Crystal & System & Functional & Substitution energy [eV] \\
\hline
L21 TiCo2Al & point defect In_Al, 1 out of 8 & r²SCAN & 1.60 \\